BaCu2GeSe4 (P3121) / r²SCAN+rVV10 / largest longitudinal-mode acousto-optic figure of merit 31.61 10⁻¹⁵ s³/kg / max. Brillouin FOM (n⁷p²/ρv) 64.1 10⁻⁹ m² s/kg / pressure dependence of the mean index of refraction d⟨n⟩/dP -9.82 10⁻³ per GPa / maximum stress-optic constant C 33.6 per TPa
Ge3TeSe2 (P3m1) / r²SCAN+rVV10 / largest longitudinal-mode acousto-optic figure of merit 11444.5 10⁻¹⁵ s³/kg / max. Brillouin FOM (n⁷p²/ρv) 448874 10⁻⁹ m² s/kg / pressure dependence of the mean index of refraction d⟨n⟩/dP 361.74 10⁻³ per GPa / maximum stress-optic constant C 681.28 per TPa